ordered Mg<sub>0.75</sub>Zn<sub>0.25</sub>Se in Amm2, -2% (010) biaxial strain by HSE06 => theoretical lowest direct bandgap 3.234 eV
MgCd3Zn3Te7 in R3m by GGA-PBEsol => directional harmonic mean hole mass ⟨1/m<sub>h</sub>*⟩⁻¹ 0.203 mₑ, shear modulus (VRH average) 16.56 GPa, polycrystalline Young's modulus (Hill) 44.06 GPa, elastic stiffness coefficient c<sub>11</sub> 68.01 GPa, elastic stiffness coefficient c<sub>12</sub> 30.78 GPa
MgRh<sub>5</sub> in P-62m by LDA (remark: doubtful: it includes the strain energy of another functional's geometry) => ΔE<sub>f</sub> -0.1 eV atom⁻¹
Ir<sub>2</sub>CoNi in C2/m, uniaxial strain ε = +1.5% along [100] by MACE-MPA-0 (machine-learned potential) => min. optical phonon freq. at Γ (imag. as negative) 95.57 cm-1